formula, space group, system, functional, result
ordered Ge0.75Si0.25C, No. 187, "neutral Si vacancy defect (Vac(Si)), pure-element reservoirs, 32-atom supercell", r2SCAN+D3(BJ), ΔE_f 7.95 eV
BaPd2Al9, No. 191, -, MS2, N(E) within ~0.4 eV of E_F 0.344 states/eV per atom
Ba2YTaO6, I4/m, "Hf substituting for Y, 1 in 4", GGA-PBEsol, substitution energy 0.95 eV
Hf6ZnSn2, P-62m, -, optB86b-vdW, N(E) within ~0.2 eV of E_F 0.814 states/eV per atom